First-principles data

trigonal Ag₂AuNi₃ (#164) / MACE-MPA-0 (machine-learned potential) / volume 14.5 Å³/atom
hexagonal ordered Ge₁.₅Si₁.₅N₄ (#174), (0001) plane strained biaxially by -3% / PET-OMat-S (machine-learned potential) / volume 11.1 Å³/atom
orthorhombic Ag₈AuIn₂Sb (#38), (001) plane strained biaxially by -1.6% / GGA-PBE / volume 19.3 Å³/atom
rhombohedral AlO₈Sc₃Zn₂ (#166) / GGA-PBEsol / volume 11.2 Å³/atom
monoclinic ordered Sb₂S₁.₅Te₁.₅ (#12), pressure: 2 GPa / PBE+D3(BJ) / volume 26.9 Å³/atom
ScInN2 (R-3m) / SevenNet-0 (machine-learned potential) / volume 12.2 Å³/atom
PbSi3C4 (Pmm2) / PBE+D3(BJ) / volume 12.1 Å³/atom
hexagonal C₃Mo₂SiZr₂ (#186), [11̄00] axis strained uniaxially by -0.75% / GGA-PBEsol / volume 12.6 Å³/atom